Task: estimate the HSE06 result for oxygen vacancy near the interface of germanium (111) with GeO2 (distance to interface 1 = 0.6 Å, in a-GeO2, Ge coordination number 2) (remark: one site in one model; one charge is only metastable; this method missed its lab check).
Answer: 0/-1 CTL referenced to the VBM of amorphous GeO2 4.36 eV, CTL (0/-1) depth below the a-GeO2 CBM 0.82 eV, Fermi energy relative to the Ge VBM at which charge states -1 and -2 are equally stable 1.09 eV, distance of the (-1/-2) trap level below E_C of Ge -0.43 eV, -1/-2 CTL referenced to the VBM of amorphous GeO2 4.41 eV and CTL (-1/-2) depth below the a-GeO2 CBM 0.78 eV